Computed values

At the SevenNet-l3i5 (machine-learned potential) level, Fe5MnSi2 (P-4m2) shows a V/N of 10.9 Å^3/atom.
At the DFT (PBEsol) level, Pb2SSnSrTe3 (Pm) (-2% uniaxial strain parallel to [100]) shows a hole eff. mass (directional harmonic avg.) of 0.117 m0, a strain energy of 1.414 meV per atom and a longitudinal stress in uniaxial tension (+) or compression (−) of -0.688 GPa.